Task: estimate the HSE06 result for a Si dangling bond (backed by three Si, a centre of the Pb family) near the interface of SiO2 on a Si(001) substrate (model #3) (0.9 Å into the Si from interface 1, total charge 0, reaction: Si-H + H2O → Si-OH + H2) (remark: one path at one site in one model; not checked against measurements).
Answer: E_TS − [E(neutral passivated site) + E(H2O, gas)] 1.57 eV and final-state energy relative to the isolated neutral passivated site and gas-phase H2O -0.19 eV